Computed values

wurtzite zinc oxide, lead replacing zinc (Pb_Zn), charge +1, spin 1/2, about C3v symmetry
functional: DD-PBE0 on HSE06 geometries
spin population summed over all O atoms: 0.76 electrons
spin population summed over all Pb atoms: 0.22 electrons
spin population summed over all Zn atoms: 0.03 electrons

cassiterite (tin dioxide), osmium replacing tin (Os_Sn), charge +1, spin 3/2, about D2h symmetry
functional: PBEsol on HSE06 geometries
spin population summed over all O atoms: 1.04 electrons
spin population summed over all Os atoms: 1.88 electrons
spin population summed over all Sn atoms: 0.09 electrons

monoclinic zirconia, palladium replacing zirconium (Pd_Zr), charge +1, spin 1/2, about C1 symmetry
functional: PBEsol on HSE06 geometries
remark: a lower, rearranged state exists
spin population summed over all O atoms: 0.86 electrons
spin population summed over all Pd atoms: 0.16 electrons
spin population summed over all Zr atoms: -0.02 electrons

rutile titanium dioxide, rhodium replacing titanium (Rh_Ti), charge 0, spin 1/2, about C2h symmetry
functional: r2SCAN on HSE06 geometries
spin population summed over all O atoms: 0.43 electrons
spin population summed over all Rh atoms: 0.59 electrons
spin population summed over all Ti atoms: -0.02 electrons